GdPdSb in P63mc, (10-10) surface, 15.8 Å film by DFT-PBEsol -> calculated band-gap energy 0.00 eV
(110) NiY3 surface in No. 62, 8.3 Å thick film by DFT-r2SCAN -> workfunction 3.23 eV
TiZrSe3Te in No. 156, neutral point defect v_Te, 54-atom simulation cell, with respect to the elemental phases by r2SCAN+D3(BJ) -> formation enthalpy 2.01 eV
Sn2IrRhBa in No. 119 by r2SCAN+SOC -> formation energy per atom -0.56 eV atom⁻¹
(010) SnPbSSe surface in No. 8, 12.6 Å thick film by DFT (LDA) (remark: doubtful: it includes the strain energy of another functional's geometry) -> E_surf 0.36 J/m2
ordered Hf0.375Zr0.625N in No. 156, point defect Ta_Zr (site 2 of 5), Ta doping level: 20% by DFT-r2SCAN -> DOS within ~0.4 eV of EF 0.256 states/eV per atom
Ga4Al3InAs4Sb4 in Cm by DFT-r2SCAN -> volume 27.2 Å^3/atom
Pt3Cu2 in R-3m by DFT-HSE06 (remark: doubtful: it includes the strain energy of another functional's geometry) -> formation energy per atom -0.19 eV atom⁻¹
Sn3PdSr in No. 107, point defect Ca_Sr, substituted fraction x = 1/5 by PET-OMat-S (machine-learned potential) -> substitution energy E_sub 0.47 eV
Ga2Ir4Sr4SiGe in No. 107 by PET-OMat-S (machine-learned potential) -> Voigt–Reuss–Hill shear modulus 32.02 GPa, Young's modulus (Voigt–Reuss–Hill average) 76.17 GPa, highest Γ-point phonon frequency of the simulation cell 365.9 cm⁻¹, energy of mixing ΔE_mix (reference states: Sr2Ir2GaGe and Sr2Ir2GaSi, both in space group P4mm) -0.858 meV/atom, VRH Poisson's ratio 0.189, longitudinal acoustic velocity (polycrystalline average) 3.251 km s⁻¹
WMoSe3Te in P-3m1, P substituting for Se (site 1 of 3), 1 in 24 by HSE06+D3(BJ) -> calculated energy of the lowest unoccupied state relative to the highest occupied state 0.000 eV
Pt3MgO6 in No. 65, point defect Ca_Mg, substituted fraction x = 1/6 by optB88-vdW (remark: doubtful: it includes the strain energy of another functional's geometry) -> substitution energy E_sub -1.00 eV
(010) ZnMg2O3 surface in No. 40, 4.0 Å thick film by DFT-HSE06 -> calculated direct band gap 3.649 eV
BaTiNiAs2 in I-4m2, (100) surface, 8.0 Å film by PBEsol+SOC -> magnetic moment 0.06 μ_B/atom
dihafnium sulfide (Hf2S) in No. 194 by DFT-HSE06 -> DOS within ~0.4 eV of EF 0.328 states/eV per atom
Pt7CoGe4 in No. 6 by DFT-PBEsol (remark: doubtful: it relaxed to a cell whose proportions differ from the given one's by over 8%) -> formation energy per atom -0.31 eV atom⁻¹